First-principles data

crystal & system & theory & remark & result \\
\hline
the aqueous cleavage of the Si-O bond of Si(OH)3-OAl(OH)3⁻ (a cluster model of a silicate of Al) by H3PO4 & 3 further explicit waters, etchant at 1 mol/L, associative path & ωB97M-V/C-PCM//B3LYP-D4 & this method missed its lab check; the metal has fewer neighbors than in many solids, so may react far more easily than its film; the metal may hold too few waters; forms with a further bridge, which can be much lower, were left out & Gibbs energy of activation at 25 °C taken as the largest increase from the reactants or any preceding minimum 77.8 kJ mol⁻¹; log10 of the Eyring rate constant per bond (s⁻¹) at 25 °C and 1 M etchant -0.8 \\
aqueous cleavage of the Si-Si bond of Si(OSiH3)(SiH3)(OH)-SiH3 (a cluster model of silicon with oxygen) by F⁻ & 3 additional explicit H₂O, etchant at 1 mol L⁻¹, alternative pathway (associative) rather than the lowest found & PBE0-D3(BJ)/SMD//B3LYP-D4 & this method missed its lab check & Gibbs energy of activation at 25 °C taken as the largest increase from the reactants or any preceding minimum 52.3 kJ mol⁻¹ \\
Ge-Ge bond-breaking attack of HF$_2$⁻(aq) on the GeHF$_2$-GeH$_3$ cluster model of germanium & 3 added explicit waters, c(etchant) = 1 mol/L, along the associative path & r2SCAN-D4/SMD//B3LYP-D4 & this method missed its lab check; B3LYP-D4 and ωB97M-V disagree, so the saddle may be misplaced; ωB97M-V's barriers for Ge and SiGe are far above those from measured etch rates & Gibbs energy of activation at 25 °C taken as the largest increase from the reactants or any preceding minimum 115.0 kJ mol⁻¹; log10 of the Eyring rate constant per bond (s⁻¹) at 25 °C and 1 M etchant -7.4 \\
the aqueous cleavage of the Sn-O bond of Sn(OH)3-OSn(OH)3 (a cluster model of SnO2) by F⁻ & 2 further explicit waters, etchant at 1 mol/L, a path on which the metal first binds the new group & LC-ωPBE-D3(BJ)/SMD//B3LYP-D4 & this method missed its lab check; the metal has fewer neighbors than in many solids, so may react far more easily than its film; the metal may hold too few waters; ωB97M-V's barriers on metals are below measured ones; forms with a further bridge, which can be much lower, were left out & Gibbs energy of activation at 25 °C taken as the largest increase from the reactants or any preceding minimum 43.5 kJ mol⁻¹; log10 of the Eyring rate constant per bond (s⁻¹) at 25 °C and 1 M etchant 5.2 \\